* 4H-SiC [P6₃mc], Nᵢ defect, net spin 1 μB at charge +2 and 0 μB at charge +1: r²SCAN + one-dimensional multiphonon theory with HSE06 coupling (remark: one charge would lose its carrier to a band; such values missed their lab check badly, and real capture can be far faster) direct multiphonon capture cross-section at 300 K (hole capture at charge +1) 3.4e-21 cm²
* c-Si, Se(Si)–V(Si), net spin 2 μB at charge 0 and 1 μB at charge -1: HSE06 + one-dimensional multiphonon theory (remark: the spin is unsure; such values missed their lab check badly, and real capture can be far faster) direct multiphonon capture cross-section at 300 K (electron capture at charge 0) 2.3e-15 cm², direct multiphonon capture cross-section at 150 K (electron capture at charge 0) 3.6e-15 cm², direct multiphonon capture cross-section at 450 K (electron capture at charge 0) 1.7e-15 cm², direct multiphonon capture coefficient at 300 K (electron capture at charge 0) 4.7e-08 cm³/s, activation energy of the capture cross-section near 300 K (electron capture at charge 0) -0.02 eV